Calculated properties

Calculations on CClN (I4mm, #107) (at 1.5 GPa) with PBEsol+D3(BJ) yield an electron effective mass of 1.06 electron masses.
Calculations on AuInSTe (R3m, #160) with DFT-HSE06 yield a density of states within about 0.2 eV of the Fermi level of 0.195 states/eV per atom.